Computed values

rhombohedral MgZn₃Se₃Te [R3m], (112̄0) face, d_slab = 10.3 Å / r2SCAN+D3(BJ)-ATM+SOC (remark: doubtful: it includes the strain energy of another functional's geometry) / surface formation energy 0.48 J/m^2
monoclinic Au₃Sn₂Bi [P2₁/m], (0 1 0) face, d_slab = 8.4 Å / HSE06 (remark: doubtful: it includes the strain energy of another functional's geometry) / surface formation energy 0.45 J/m^2
Sr3AuIn3Ge2 [P-62m], (10-10) surface, 19.6 Å film / r2SCAN / surface formation energy 0.77 J/m^2
LaFe2C2 [Fddd], (010) surface, 4.3 Å film / optB88-vdW (remark: doubtful: it includes the strain energy of another functional's geometry) / surface formation energy 1.48 J/m^2
Fe5C2 [C2/c], (001) surface, 7.3 Å film / r2SCAN (remark: doubtful) / surface formation energy 2.37 J/m^2
scheelite-type CaMoO₄ [I4₁/a], (0 0 1) face, d_slab = 8.5 Å / PBEsol / surface formation energy 0.47 J/m^2
cubic Cs₂KRhCl₆ [Fm3̄m], (1 1 0) face, d_slab = 7.4 Å / HISS+SOC (remark: doubtful: it includes the strain energy of another functional's geometry) / surface formation energy 0.19 J/m^2
Y2RhSi2 [C2/m], (010) surface, 4.2 Å film / WC (remark: doubtful: it includes the strain energy of another functional's geometry) / surface formation energy 1.83 J/m^2
tetragonal LaRhPdSi₂ [I4̄m2], (1 0 0) face, d_slab = 8.3 Å / MS-B86bl (remark: doubtful: it includes the strain energy of another functional's geometry) / surface formation energy 1.31 J/m^2
orthorhombic Pt₂PdB [Cmcm], (1 1 0) face, d_slab = 9.7 Å / HSE06 (remark: doubtful: it includes the strain energy of another functional's geometry) / surface formation energy 1.69 J/m^2
orthorhombic HfZrCoNi [Amm2], (1 1 0) face, d_slab = 6.3 Å / vdW-DF2 (remark: doubtful: it includes the strain energy of another functional's geometry) / surface formation energy 1.62 J/m^2
tetragonal CaIrSn₃ [I4mm], (1 0 0) face, d_slab = 4.7 Å / HSE06 (remark: doubtful: it includes the strain energy of another functional's geometry) / surface formation energy 0.69 J/m^2